We ran PBEsol on Ni5CuSb2 (Amm2) (remark: doubtful: it includes the strain energy of another functional's geometry) and found that its heat of formation is -0.1 eV per atom.